Simulation summary

compound & case & theory & remark & mean M–(μ_4-O) bond distance on the face with the higher vacuum energy level [Å] & mean net atomic charge from Bader analysis for oxygen bonded to 4 cations at the surface with the higher vacuum energy level [e] & average bond length of OH bonded to 2 cations on the surface with the higher vacuum level [Å] & mean Bader charge on OH coordinated to 2 cations on the higher-vacuum-level side [e] & mean Bader charge of H2O bound to no cations (at the face with the higher vacuum level) [e] \\
\hline
T-phase (P42/nmc) Hf0.5Zr0.5O2 (110) film with 6 layers of metal ions and vacuum on both sides & Miller indices referred to a 3.6 × 3.6 × 5.2 Å cell, alternating Hf and Zr planes, 3 H2O adsorbed per 26 Å² cell on each surface & r²SCAN+rVV10 & not checked against measurements; some molecules are loosely bound and turn easily; sensitive to the arrangement of H & 2.23 & -1.33 & 2.21 & -0.68 & -0.02 \\